BaPbS₂O₈ (Pmc2₁, #26), neutral antisite Pb on the S sublattice (site 1 of 2), 24 atoms per supercell, pure elements as reference by optB86b-vdW (remark: doubtful: it includes the strain energy of another functional's geometry) → E_f 7.5 eV